Computed values

SrSn2Pb in P4/mmm / WC (remark: doubtful: the cell and its end members may not have kept one structure) / energy of mixing from SrPb3 and SrSn3 in the Pm-3m structure: 4.125 meV/atom